When a C atom (bonded to H and 2 C, and to 2 W of the surface; C-C 1.44 to 1.46 Å, C-surface W 2.54 to 2.62 Å) of intact adsorbed benzotriazole on bare W(110) (coverage 0.88 per nm²) is calculated with PBEsol ΔSCF on r²SCAN+rVV10 geometries (remark: not checked against measurements), the core-level C 1s binding-energy shift (relative to C bonded to H and 2 C in gaseous benzotriazole, 1.38 and 1.41 Å from its heavy neighbours, after adding the adsorbate-free surface's work function) is -1.09 eV.
We ran PBEsol ΔSCF on r²SCAN+rVV10 geometries on a C atom (bonded to 3 H and Al) of intact adsorbed AlMeCl2 on hydroxylated m-HfO₂(1̄11) with terminal and bridging OH coverages of 2.3 and 2.3 nm⁻² (adsorbed at an areal density of 0.76/nm²) (remark: not checked against measurements; a bond of the surface opens) and found that its core-level C 1s binding-energy shift (relative to C bonded to 3 H and Al in gaseous AlMeCl2) is -2.56 eV.
We ran RPBE ΔSCF on r²SCAN+rVV10 geometries on a C atom (in C5H4N; bonded to N and C, and to O of the surface) of reacted pyridine (split into C5H4N (on O and Pt) and H (on Pt)) on Pt(111)-(2×2) with 0.25 ML of O in fcc sites (adsorbed at an areal density of 0.94/nm²) (remark: not checked against measurements; other products may be lower) and found that its core-level C 1s binding-energy shift (relative to C bonded to H, N and C in gaseous pyridine, after adding the adsorbate-free surface's work function) is 0.57 eV.
When a C atom (in C2H5; bonded to 3 H and C) of reacted GaEt3 (split into C4H10Ga (on O) and C2H5 (on Ga)) on bare β-Ga2O3(010) (coverage 0.73 per nm²) is calculated with HSE06 ΔSCF on r²SCAN+rVV10 geometries (remark: not checked against measurements; the surface is metastable, as it has a lower form; other products may be lower), the ΔEB(C 1s) relative to C bound to 3 H and C in the free Ga(C2H5)3 molecule is 0.20 eV.
When Ga on Si's site next to a vacancy of C in 4H-SiC (P63mc) (4H polytype, charge +1, on the C site with 4 Si at 1.89 Å and the Si site with 4 C at 1.89 to 1.90 Å, atom: C with 3 Si at 1.85 to 1.88 Å and 1 Ga at 1.97 Å, 2.0 Å from the defect) is calculated with r²SCAN ΔSCF (remark: such values missed their lab check), the C 1s XPS chemical shift vs. the equivalent site in the defect-free crystal is -0.02 eV, the C 1s core-level binding energy shift relative to the average over C sites in the perfect crystal is 0.01 eV, the initial-state component of the carbon 1s XPS chemical shift, referenced to the same crystallographic site in the defect-free host is 0.14 eV and the ΔEB(C 1s) due to final-state effects (vs. the same site in the pristine host) is -0.16 eV.
When a C atom (in C2H3O2; bonded to 3 H and C) of reacted acetic acid (split into C2H3O2 (on Si) and H (on N)) on pristine (101̄0) facet of β-phase Si₃N₄ (adsorbed at an areal density of 0.76/nm²) is calculated with r²SCAN ΔSCF on r²SCAN+rVV10 geometries (remark: not checked against measurements; other products may be lower; less sure, as electrons probably drifted into a level that the hole pulls down), the chemical shift ΔEb of the carbon 1s binding energy relative to carbon bonded to 3 hydrogen atoms and to carbon in AcOH vapour is 1.02 eV and the final-state contribution to the C 1s core-level shift relative to C bonded to 3 H and C in gas-phase AcOH is -1.09 eV.
We ran r²SCAN ΔSCF on r²SCAN+rVV10 geometries on a C atom (in C4H12N2Si; bonded to 3 H and N; one of 4 alike) of reacted SiH2(NMe2)2 (split into C4H12N2Si (on Ir and O), H (on O) and H (on Ir)) on Ir(111)-(2×2) with 0.25 ML of O in fcc sites (adsorbed at an areal density of 0.98/nm²) (remark: not checked against measurements; other products may be lower; the hole is probably overscreened in this small cell) and found that its core-level C 1s binding-energy shift (relative to C bonded to 3 H and N in gaseous SiH2(NMe2)2, after adding the adsorbate-free surface's work function) is 0.26 eV and its final-state (screening) part of the C 1s shift (relative to C bonded to 3 H and N in gaseous SiH2(NMe2)2, after adding the adsorbate-free surface's work function) is -1.37 eV.
We ran PBEsol ΔSCF on r²SCAN+rVV10 geometries on a C atom (in C3H9OSi; bonded to 3 H and Si) of the adsorbed product of the step O-H* + SiHMe(OEt)2 → O-SiHMe(OEt)* + EtOH on amorphous SiO₂ with a surface OH density of 4.1 nm⁻² (adsorbed at an areal density of 0.69/nm²) (remark: not checked against measurements; one small patch, and a learned potential made the glass; the surface is metastable, as it has a lower form; the product may have lower forms) and found that its core-level C 1s binding-energy shift (relative to C bonded to 3 H and Si in gaseous SiHMe(OEt)2) is -0.08 eV.
When a C atom (bonded to H and 2 C) of intact adsorbed acetylacetone (enol) on hydroxylated anatase TiO₂(001) surface (4.7 terminal OH/nm²) (adsorbed at an areal density of 0.78/nm²) is calculated with r²SCAN ΔSCF on r²SCAN+rVV10 geometries (remark: not checked against measurements; the real surface's full reconstruction is left out), the C 1s core-electron binding energy shift (ΔCEBE) from the C whose bonded neighbours are H and 2 C in gas-phase H(acac) is 0.19 eV, the initial-state part of the C 1s shift (relative to C bonded to H and 2 C in gaseous Hacac) is 1.35 eV and the final-state (screening) part of the C 1s shift (relative to C bonded to H and 2 C in gaseous Hacac) is -1.16 eV.
When a C atom (in C2H5Al; bonded to 2 H and Al, and to 2 Ta of the surface) of reacted AlMe2Cl (split into C2H5Al (on Ta), H (on Ta) and Cl (on Ta)) on pristine Ta(110) (adsorbed at an areal density of 0.81/nm²) is calculated with r²SCAN ΔSCF on r²SCAN+rVV10 geometries (remark: not checked against measurements; other products may be lower), the vacuum-referenced C 1s BE shift (adsorbate-free substrate's work function added) from the vapor-phase Me2AlCl value for C with bonds to 3 H and Al is -1.87 eV, the initial-state part of the C 1s shift (relative to C bonded to 3 H and Al in gaseous AlMe2Cl, after adding the adsorbate-free surface's work function) is 1.91 eV and the final-state (screening) part of the C 1s shift (relative to C bonded to 3 H and Al in gaseous AlMe2Cl, after adding the adsorbate-free surface's work function) is -3.78 eV.
We ran HSE06 ΔSCF on r²SCAN+rVV10 geometries on a C atom (in C5H7O2; bonded to H and 2 C) of reacted acetylacetone (enol) (split into C5H7O2 (on Zr) and H (on O)) on bare monoclinic ZrO2(001) (coverage 0.93 per nm²) (remark: not checked against measurements; the surface is metastable, as it has a lower form; other products may be lower) and found that its C 1s core-electron binding energy shift (ΔCEBE) from the C whose bonded neighbours are H and 2 C in gas-phase H(acac) is 0.20 eV.
We ran HSE06 ΔSCF on r²SCAN+rVV10 geometries on a C atom (in C8H25HfN4; bonded to 3 H and N; one of 8 alike) of reacted Hf(NMe2)4 (split into C6H18HfN3 (on O) and C2H7N (with H from the slab, with no bond to the surface)) on GaN(101̄0) with one OH on each surface Ga atom and one H on each surface N atom (adsorbed at an areal density of 1.01/nm²) (remark: not checked against measurements; other products may be lower) and found that its C 1s CLS referenced to C bonded to 3 H and N in free Hf(NMe2)4, average of 8 like atoms is -0.96 eV.